Simulation summary

an O vacancy with added N near the interface of amorphous Al2O3 on β-Ga2O3(-201), 0.7 Å into the amorphous Al2O3 from interface 2
functional: HISS
remark: one site in one model; a lower structure may be missing; includes a wider rearrangement of the stack; an unsure charge correction; not checked against measurements
passivation reaction energy (negative if exothermic) exchanging atoms with N2 molecules (Fermi level at mid-gap of β-Ga2O3): 3.21 eV
passivation reaction energy (negative if exothermic) from NH3, releasing 3/2 H2 (Fermi level at mid-gap of β-Ga2O3): 4.43 eV

N-decorated O vacancy near the interface of amorphous HfO2 on amorphous In2O3, 2.0 Å into the amorphous HfO2 from interface 1
functional: HISS
remark: one site in one model; a lower state of another sort isn't counted; a lower structure may be missing; the defect moves or rebonds away from this site; includes a wider rearrangement of the stack; not checked against measurements
passivation reaction energy (negative if exothermic) exchanging atoms with N2 molecules (Fermi level at mid-gap of amorphous In2O3): 0.01 eV
passivation reaction energy (negative if exothermic) from NH3, releasing 3/2 H2 (Fermi level at mid-gap of amorphous In2O3): 1.23 eV

N-decorated O vacancy near the interface of amorphous SiO2 on amorphous InGaZnO4, 0.8 Å into the amorphous InGaZnO4 from interface 1
functional: HISS
remark: one site in one model; a lower structure may be missing; includes a wider rearrangement of the stack; an unsure charge correction; not checked against measurements
passivation reaction energy (negative if exothermic) exchanging atoms with N2 molecules (Fermi level at mid-gap of amorphous InGaZnO4): -0.86 eV
passivation reaction energy (negative if exothermic) from NH3, releasing 3/2 H2 (Fermi level at mid-gap of amorphous InGaZnO4): 0.37 eV

an O vacancy with added N near the interface of monoclinic HfO2(001) on amorphous SiO2, 0.5 Å into the monoclinic HfO2 from interface 2
functional: HSE06
remark: one site in one model; includes a wider rearrangement of the stack; not checked against measurements
passivation reaction energy (negative if exothermic) exchanging atoms with N2 molecules (Fermi level at mid-gap of monoclinic HfO2): -0.79 eV
passivation reaction energy (negative if exothermic) from NH3, releasing 3/2 H2 (Fermi level at mid-gap of monoclinic HfO2): 0.33 eV